formula & system & method & remark & singlet–triplet splitting ΔE$_{ST}$ (singlet minus triplet, no ZPE) [eV] \\
\hline
gaseous Mo(EtCp)⁺ & triplet, rearranged, cation of: (ethylcyclopentadienyl)molybdenum & PBE0-D3(BJ)//ωB97X-D3(BJ) & the singlet is spin-contaminated, so the true gap is probably about twice this & 0.33 \\
gaseous CrOBr3⁻ & triplet, anion of: tribromooxochromium & ωB97M-V//ωB97X-D3(BJ) & the singlet is spin-contaminated, so the true gap is probably about twice this & 0.51 \\